Calculated properties

formula, symmetry, method, enthalpy of formation [eV/atom]
orthorhombic TaNi₅PoSe, "Cmcm, no. 63", r2SCAN+rVV10, -0.26
orthorhombic ScMn₂B₄, "Immm, no. 71", DFT-r2SCAN, -0.59